Simulation summary

[ωB97M-V//ωB97X-D3(BJ)] gas-phase dissociative electron attachment e⁻ + Al(tBu) → Al⁻ + tBu (remark: not checked against measurements): minimum energy thermochemically required for the reaction at 0 K = 2.19 eV
[CCSD(T)//ωB97X-D3(BJ)] the gas-phase dissociative electron attachment e⁻ + HfHCl2 → HfCl2⁻ + H (remark: not checked against measurements): minimum energy thermochemically required for the reaction at 0 K = 1.62 eV
[CCSD(T)//ωB97X-D3(BJ)] dissociative electron ionisation of an isolated TaOF2 molecule into TaOF⁺, atomic fluorine and 2 outgoing electrons (remark: not checked against measurements): minimum energy thermochemically required for the reaction at 0 K = 14.81 eV
[ωB97M-V//ωB97X-D3(BJ)] gas-phase dissociative electron attachment e⁻ + GaHMeCl → GaMeCl + H⁻ (remark: not checked against measurements): minimum energy thermochemically required for the reaction at 0 K = 2.55 eV
[ωB97M-V//ωB97X-D3(BJ)] gas-phase ion-pair formation e⁻ + InCl2(SMe) → InCl2⁻ + SMe⁺ + e⁻ (remark: not checked against measurements): minimum energy thermochemically required for the reaction at 0 K = 8.69 eV
[PBE0-D3(BJ)//ωB97X-D3(BJ)] dissociative ionization of gaseous TiF2(NH3) by electron impact to give TiF2 + NH3⁺ + 2 e⁻ (remark: not checked against measurements): minimum energy thermochemically required for the reaction at 0 K = 11.25 eV
[CCSD(T)//ωB97X-D3(BJ)] gas-phase dissociative ionization e⁻ + GaMeF2 → GaMeF⁺ + F + 2 e⁻ (remark: not checked against measurements): minimum energy thermochemically required for the reaction at 0 K = 12.89 eV
[PBE0-D3(BJ)//ωB97X-D3(BJ)] gas-phase ion-pair formation e⁻ + AuMe2 → AuMe⁺ + CH3⁻ + e⁻ (remark: not checked against measurements): minimum energy thermochemically required for the reaction at 0 K = 10.52 eV
[B2GP-PLYP-D3(BJ)//ωB97X-D3(BJ)] gas-phase ion-pair formation e⁻ + iPrNH2 → CH3CH(CH2)NH2⁺ (rearranged) + H⁻ + e⁻, parent molecule: isopropylamine (remark: not checked against measurements): minimum energy thermochemically required for the reaction at 0 K = 8.45 eV
[r2SCAN-D4//ωB97X-D3(BJ)] gas-phase dissociative ionization e⁻ + Ti(NHMe)4 → Ti(NHMe)3 + NHMe⁺ (rearranged) + 2 e⁻ (remark: not checked against measurements): minimum energy thermochemically required for the reaction at 0 K = 9.63 eV
[CCSD(T)//ωB97X-D3(BJ)] gas-phase ion-pair formation e⁻ + GaEtCl2 → GaCl2⁻ + C2H5⁺ + e⁻ (remark: not checked against measurements): minimum energy thermochemically required for the reaction at 0 K = 8.10 eV
[PBE0-D3(BJ)//ωB97X-D3(BJ)] gas-phase dissociative ionization e⁻ + InMe(SiMe3) → In(SiMe3) + CH3⁺ + 2 e⁻ (remark: not checked against measurements): minimum energy thermochemically required for the reaction at 0 K = 11.44 eV
[r2SCAN-D4//ωB97X-D3(BJ)] gas-phase dissociative attachment (e + Fe(CO)2(NO)2 → NO⁻ + Fe(CO)2(NO)) (remark: not checked against measurements): minimum energy thermochemically required for the reaction at 0 K = 2.26 eV
[PBE0-D3(BJ)//ωB97X-D3(BJ)] the gas-phase dissociative electron attachment e⁻ + CF3NO → CF3⁻ + NO, parent molecule: trifluoronitrosomethane (remark: not checked against measurements): minimum energy thermochemically required for the reaction at 0 K = 0.07 eV
[CCSD(T)//ωB97X-D3(BJ)] gas-phase ion-pair dissociation e⁻ + BOF → BF⁺ + O⁻ + e⁻ (remark: not checked against measurements): minimum energy thermochemically required for the reaction at 0 K = 17.00 eV
[r2SCAN-D4//ωB97X-D3(BJ)] gas-phase dissociative electron attachment e⁻ + Rh(allyl)(CO)3 → Rh(allyl)(CO)2⁻ + CO (remark: not checked against measurements): minimum energy thermochemically required for the reaction at 0 K = 0.02 eV